Calculated properties

Formula	Space group	System	measured	Theory	Remark	Result
Ga₅InP₆	Cm, monoclinic	+3% biaxial strain in the (001) plane, other dimensions held	-	PBE	doubtful	average high-frequency dielectric constant 11.77; orientationally averaged refractive index in the long-wavelength limit 3.431
2H-SiC	P63mc	started as wurtzite	electronic permittivity 6.84 (2H, along c), refractive index 2.6686 (2H, at 500 nm); SiC (phase not stated): size of the birefringence 0.043 (single crystal, at 589 nm)	PBE+D3(BJ)	-	average high-frequency dielectric constant 7.056; orientationally averaged refractive index in the long-wavelength limit 2.656; n_e − n_o 0.069
thallium iodide	Pm3̄m, cubic	on the lattice of CsI	unstrained TlI (Cmcm): electronic permittivity 7.7 (square of refractive index, labelled sodium D line)	PBE	-	average high-frequency dielectric constant 5.130
Cd₂BaP₂	P3̄m1, trigonal	-1.6% biaxial strain in the (0001) plane	-	PBE	doubtful	average high-frequency dielectric constant 12.09; orientationally averaged refractive index in the long-wavelength limit 3.477
CdPbSSe	R3m, rhombohedral	-	-	PBE	doubtful	average high-frequency dielectric constant 8.516; orientationally averaged refractive index in the long-wavelength limit 2.918
B1 cesium chloride	-	-	refractive index 1.534 (rock-salt, at 589 nm, high-temperature phase); CsCl (Pm-3m): electronic permittivity 2.62	PBE+D3(BJ)	-	average high-frequency dielectric constant 2.466; orientationally averaged refractive index in the long-wavelength limit 1.570; n_e − n_o 0.000
GaSrLi₃Te₄	P4̄3m, cubic	-	-	PBE	doubtful	average high-frequency dielectric constant 6.123; orientationally averaged refractive index in the long-wavelength limit 2.474
aluminum arsenide	-	-	electronic permittivity 8.16 (sphalerite, extrapolated to high frequency), refractive index 3.18 (near band-gap wavelength)	PBEsol	-	average high-frequency dielectric constant 9.787; orientationally averaged refractive index in the long-wavelength limit 3.128; n_e − n_o 0.000